Calculated properties

Calculations on SbAsTe3 (space group #12) (temperature: 600, carriers: electrons, doping: 19) with r²SCAN yield a polar optical phonon (POP) fraction of intrinsic electron scattering at 600 K of 85 %, an intrinsic electron–polar-phonon scattering rate at 600 K of 59.6 per ps, an electrical conductivity at an electron concentration of 10¹⁹ cm⁻³ and 600 K (AMSET) of 224 S/cm, an electron deformation potential of 2.4 eV and a high-frequency dielectric constant used as input to AMSET of 33.8.
Calculations on Ba4Bi2O (space group I4mm) with AMSET without the carriers' screening of phonons (r²SCAN's bands fitted to HSE06's, with spin-orbit coupling) yield a polar optical phonon (POP) fraction of intrinsic electron scattering at 600 K of 98 %, an AMSET n-type PF_best/PF_worst at 600 K and the optimal doping for the best axis of 3.3, a peak n-type thermoelectric power factor S²σ at 600 K along the most favorable axis, from AMSET of 3.8 μW/(cm K²), an electrical conductivity at an electron concentration of 10¹⁹ cm⁻³ and 600 K (AMSET) of 52 S/cm and a μ_e (n = 10¹⁹ cm⁻³, 600 K, AMSET) of 32 cm²/(V s).
With AMSET without the carriers' screening of phonons (r²SCAN's bands fitted to HSE06's, with spin-orbit coupling), we obtain for Ba3MgTe2S3 (space group #4) a polar optical phonon (POP) fraction of intrinsic electron scattering at 600 K of 87 %, an AMSET n-type PF_best/PF_worst at 600 K and the optimal doping for the best axis of 1000, a peak n-type thermoelectric power factor S²σ at 600 K along the most favorable axis, from AMSET of 22.6 μW/(cm K²), an electrical conductivity at an electron concentration of 10¹⁹ cm⁻³ and 600 K (AMSET) of 8 S/cm and a μ_e (n = 10¹⁹ cm⁻³, 600 K, AMSET) of 5 cm²/(V s).
With AMSET without the carriers' screening of phonons (r²SCAN's bands fitted to HSE06's, with spin-orbit coupling), we obtain for Li3PbBi3Te7 (space group R3) (temperature: 600, bands: hse06, carriers: electrons, doping: 19) a polar optical phonon (POP) fraction of intrinsic electron scattering at 600 K of 90 %, an intrinsic electron–polar-phonon scattering rate at 600 K of 110.2 per ps and a Seebeck coefficient calculated with AMSET at 600 K and an electron concentration of 10¹⁹ cm⁻³ of -341 μV/K.
With r²SCAN, we obtain for sulvanite-type Cu3TaTe4 (temperature: 600, carriers: electrons, doping: 19) a polar optical phonon (POP) fraction of intrinsic electron scattering at 600 K of 76 %, an intrinsic electron–polar-phonon scattering rate at 600 K of 25.0 per ps, an electrical conductivity at an electron concentration of 10¹⁹ cm⁻³ and 600 K (AMSET) of 38 S/cm, an electron deformation potential of 2.0 eV, a high-frequency dielectric constant used as input to AMSET of 8.4 and an ε_s (AMSET input) of 8.8.